First-principles data

r²SCAN+rVV10 gives a free-standing (011) film of 8 cation layers cut from polar orthorhombic (Pca21) HfO2 (polar axis c, with 1 × (Cl⁻ added on the positive face and H⁺ added on the negative face) per 37 Å² cell) (remark: not checked against measurements) a surface stress f_xx (x along the 5.22 Å cell edge, tensile > 0) of -0.22 N/m, a diagonal component of the surface stress tensor perpendicular to the 5.22 Å lattice vector (tension taken as positive) of 4.08 N/m and a magnitude of the surface shear stress along the 5.22 Å cell edge of 0.09 N/m.